{"formula": "4-layer stack of InSe in AbbA CaaC BccB CbbC stacking", "case": "stacking sequence read from the bottom up, capital letters denote anions", "xc": "rev-vdW-DF2", "remark": "not checked against measurements", "Ev vs. top-surface vacuum level [eV]": -5.634, "CBM vs. vacuum (top surface) [eV]": -5.026}
{"formula": "amorphous oxide with a metal composition of In:Ga:Zn = 1:1:4", "case": "In atom (bonded to 6 O at 2.13 to 2.36 Å), defect-free, melt-quenched sample 4", "xc": "r²SCAN with semicore states", "remark": "such values missed their lab check, which had only other elements; a learned potential made the glass", "¹¹⁵In C_Q [MHz]": -204}
{"formula": "amorphous SiO2 with a surface Si-CH3 density of 4.1 nm⁻²", "case": "etch step (*O)3Si(CH3) + HCl(g) → (*O)2SiCl(CH3) + *OH (HCl breaking the Si-O back bond), at the Si atom initially coordinated to three O at 1.61, 1.64 and 1.66 Å and one C at 1.84 Å, breaking the 1.66 Å bond, 1.45 nm² supercell", "xc": "RPBE//r²SCAN+rVV10", "remark": "not checked against measurements; one patch of a glass that a learned potential made; one site of one small amorphous model", "initial-state adsorption energy Ead (negative for binding) [eV]": -0.04, "relative energy of the product at the best site found (separated reactants as zero) [eV]": -0.88}
{"formula": "initially bare Ge(100), with buckled dimers (p(2×2)), after adsorbing 15.6 F per nm²", "case": "removal of one surface atom as GeF4(g), 1.28 nm² cell", "xc": "rev-vdW-DF2//r²SCAN+rVV10", "remark": "not checked against measurements; a rebuilt layer, which a real surface needn't reach; an upper bound", "lowest-energy removal cost among the sites examined, any ligands taken off the surface [eV]": 1.06}
{"formula": "In2O3 (amorphous)", "case": "O atom (bonded to 3 In; 2.73 Å from the defect) at interstitial H (charge -1; as H on metal; nearest metals In at 1.8 Å, In at 2.0 Å, In at 3.1 Å, In at 3.4 Å and In at 3.4 Å)", "xc": "r²SCAN", "remark": "not checked against measurements; a learned potential made the glass; usually not the lowest form at this charge; includes a lasting rearrangement of the glass; without the cell's charged background, about 0.2 eV higher per unit of positive charge; with the core hole its sign may differ", "ΔEB(O 1s, initial state) with respect to the pristine-film O average [eV]": -0.17, "ΔEB(O 1s, initial state) with respect to the same site in the defect-free cell [eV]": -0.12}
{"formula": "SiMe3(OMe) adsorbed on bare Ir(111)", "case": "0.98 intact molecules per nm²", "xc": "r²SCAN+rVV10", "remark": "this method missed its lab check", "E_ads (negative for stable adsorption) [eV]": -0.89}
{"formula": "CH3* dissociation to CH2* + H* over the Ru/Si-terminated CsCl-type RuSi(110) slab", "xc": "r²SCAN+rVV10//rev-vdW-DF2", "remark": "the same calculation in rev-vdW-DF2 missed its lab check", "transition-state energy relative to the adsorbed reactant [eV]": 0.63}
{"formula": "yttrium-doped wurtzite Al0.75Sc0.25N (16.7% of cation sites)", "case": "(0001) monodomain film, in-plane biaxial strain 0%, a single quasi-random Al28Sc12Y8N48 configuration", "xc": "r²SCAN+rVV10", "remark": "this method missed its lab check", "out-of-plane d33,f of a substrate-clamped film [pm/V]": 13.05}
{"formula": "amorphous InGaZnO4 of low density (4.75 g/cm³)", "case": "O atom (neighbours Ga at 1.80 Å (which has 3 O), Ga at 1.86 Å (4 O), Zn at 2.01 Å (4 O); 2.18 Å from the defect) at an O vacancy (charge +2; the missing O was bonded to 1 In, 1 Ga and 1 Zn; nearest metals Zn at 1.9 Å, In at 2.2 Å, Ga at 2.5 Å, Ga at 3.2 Å and Ga at 3.3 Å)", "xc": "HSE06 on r²SCAN geometries", "remark": "such values missed their lab check; a learned potential made the glass", "oxygen-17 quadrupolar coupling C_Q [MHz]": 4.77, "asymmetry parameter η of the electric field gradient tensor": 0.48}
{"formula": "surface reaction POF3_ads → PF2O_ads + F_ads on single-crystal Rh(111)", "xc": "r²SCAN+rVV10//rev-vdW-DF2", "remark": "not checked against measurements; the slab's lower magnetic state isn't used", "ΔE_rxn (species adsorbed separately) [eV]": -0.72}
{"formula": "monoclinic ZrO2", "sg": "P21/c, no. 14", "case": "W atom occupying a Zr lattice site (WZr), net magnetization 2 μB (q = 0), 3 μB (q = -1)", "xc": "DD-r²SCAN", "remark": "the host also self-traps holes; such values missed their lab check", "PL band width W(0 K) for hole capture by the -1 state [eV]": 0.49}
{"formula": "sapphire (Al2O3)", "case": "Ge atom occupying an Al lattice site (GeAl), charge state -3, off-center Ge, free-carrier scattering neglected, defect concentration 1×10²⁰ cm⁻³, directionally averaged", "xc": "r²SCAN + T-matrix and Boltzmann transport", "remark": "this method missed its lab check on dopants that give free carriers; the defect's scattering is probably a little low; may not be converged in the phonon mesh", "κ_lat at 300 K with boundary scattering (L = 20 nm) [W m⁻¹ K⁻¹]": 9.05, "κ_lat at 300 K with boundary scattering (L = 100 nm) [W m⁻¹ K⁻¹]": 13.0, "κ_lat at 300 K with boundary scattering (L = 1000 nm) [W m⁻¹ K⁻¹]": 18.2}